First-principles data

Ca<sub>2</sub>VIr<sub>3</sub> (P6<sub>3</sub>/mmc) was studied in PET-OMAD-S (machine-learned potential), where its shear modulus (VRH average) equals 57.81 GPa, its Young's modulus E in the Hill approximation equals 154.2 GPa, its C11 equals 269.0 GPa, its C12 equals 108.9 GPa, its C13 equals 100.7 GPa and its C33 equals 240.2 GPa.
Within r2SCAN meta-GGA, Sn substituting for Al (next to 8 Al and 4 Zr) in ZrTi2Al5 (I4/mmm) (1 in 25) is found to have a near-Fermi-level density of states (DOS, window half-width ≈ 0.4 eV) of 0.483 states/eV per atom.
Within HISS, V<sub>3</sub>Sn (P4/mmm) is found to have a near-Fermi-level density of states (DOS, window half-width ≈ 0.4 eV) of 0.615 states/eV per atom.
Within DFT (PBEsol), a (110)-oriented surface of NaCl-type RuH (slab thickness = 5.6 Å) is found to have a calculated energy band gap of 0.0 eV.
Within r2SCAN meta-GGA, MnNiS<sub>4</sub> (Imma) (remark: not the ground state) is found to have a formation energy of -0.6 eV atom⁻¹.
Within r2SCAN meta-GGA, TlCrBF<sub>6</sub> (P1) is found to have an E<sub>onset</sub> (α = 10 μm⁻¹) of 5.824 eV, a reflectivity R(λ = 589 nm) of 4.657 %, a n at 589 nm of 1.550, an extinction coefficient at 589 nm of 0.000, a n at 193 nm of 1.872 and an extinction coefficient at 193 nm of 0.605.
Within BEEF-vdW, a Zn atom occupying a Sb lattice site in a sheet of SbBO<sub>3</sub> (1 in every 6 substituted) (remark: doubtful: it includes the strain energy of another functional's geometry) is found to have a substitution energy of 2.1 eV.
Within r2SCAN+D3(BJ)+SOC, a (101)-oriented surface of Rh<sub>2</sub>PdZn<sub>3</sub> (P4/mmm) (slab thickness = 11.3 Å) (remark: doubtful: it includes the strain energy of another functional's geometry) is found to have a surface energy of 2.4 J m⁻².
Within r2SCAN meta-GGA, a (11-20)-oriented surface of SrPb<sub>2</sub>Te<sub>3</sub> (P-3m1) (slab thickness = 9.2 Å) is found to have a surface energy of 0.4 J m⁻².
Within HISS, BaAgCrTe3 (P21/m) is found to have a calculated energy band gap of 0.6 eV.
Within vdW-DF-C09, a thin film exposing the (10-10) face of MgRh<sub>2</sub> (~13 Å thick, outermost Mg replaced by Cd) is found to have a work function of 4.4 eV.
A (010)-oriented surface of Ca<sub>3</sub>Zn<sub>2</sub>Ge<sub>4</sub> (C2/m) (slab thickness = 6.3 Å) was studied in HISS, where its work function equals 3.8 eV.
A neutral Ge vacancy in Sn2GeSi (I-42d) (32-atom cell, from the pure elements) was studied in DFT-LDA (remark: doubtful: it includes the strain energy of another functional's geometry), where its formation energy equals 1.8 eV.
PdPtF8 (Imm2) was studied in BLYP, where its volume per atom equals 13 Å³ per atom.
Within PET-OMat-S (machine-learned potential), TaW<sub>3</sub>N<sub>4</sub> (P-6m2) (remark: without LO-TO splitting) is found to have a highest optical phonon frequency at Γ of 471 cm⁻¹.
A neutral Nb-on-W antisite in Nb4WC2N3 (P-6m2) (40-atom cell) was studied in HSE06 hybrid DFT, where its near-Fermi-level density of states (DOS, window half-width ≈ 0.4 eV) equals 0.274 states/eV per atom.
A (11-20)-oriented surface of LaAuO (R-3m) (slab thickness = 10.1 Å) was studied in DFT (PBEsol), where its CBM depth below vacuum equals 2.9 eV.
Within HSE06 hybrid DFT, Sb substituting for Te in MgCu2SnTe4 (P-42m) (1 in 16) (remark: doubtful: it includes the strain energy of another functional's geometry) is found to have a substitution energy of 1.5 eV.
Within r2SCAN+rVV10, the (100) surface of Hf2NiZnN (P4/nmm) (13.6 Å film) is found to have a near-Fermi-level density of states (DOS, window half-width ≈ 0.2 eV) of 0.427 states/eV per atom.
Within rev-vdW-DF2, a neutral Zr vacancy defect (next to 6 Se) in ZrPtSe<sub>2</sub>Te<sub>2</sub> (P3m1) (36-atom supercell) is found to have a near-Fermi-level density of states (DOS, window half-width ≈ 0.4 eV) of 0.367 states/eV per atom.
An Ir atom occupying a vanadium lattice site in CaV<sub>2</sub>O<sub>5</sub> (Pmmn) (1 in every 8 substituted) was studied in mBEEF (remark: doubtful: it includes the strain energy of another functional's geometry), where its substitution energy equals 8.1 eV.
Within HSE06 hybrid DFT, a Bi atom occupying a Sb lattice site in Cs<sub>2</sub>SnSb<sub>2</sub> (C2/c) (1 in every 12 substituted) is found to have a lattice parameter a of 11.11 Å, a b lattice parameter of 15.66 Å, a c of 7.550 Å, an average distance from the impurity site to the 2 nearest atoms of 2.917 Å and a ΔV/V (per-atom volumes) of 0.484 %.
Within mBEEF, BeHg<sub>3</sub>Te<sub>4</sub> (Amm2) is found to have a volume per atom of 31 Å³ per atom.
Within MACE-MPA-0 (machine-learned potential), a neutral Ni vacancy defect in Mg<sub>2</sub>NiAl<sub>3</sub> (P6<sub>3</sub>/mmc) (36-atom simulation cell, with respect to the elemental phases) is found to have a formation energy of 2.1 eV.